Q: What does r²SCAN give for orthorhombic MgCa3Se4 (Cmmm)?
A: The shear elastic modulus is 36 GPa and the tensile modulus is 89 GPa.

Task: estimate the r²SCAN result for Zr2ZnC (Cmcm).
Answer: crystal density 6.59 g/cc, decomposition energy (negative if stable) 11 meV per atom, cohesive energy of the solid 5.80 eV per atom and DOS at E_F 0.37 per eV per atom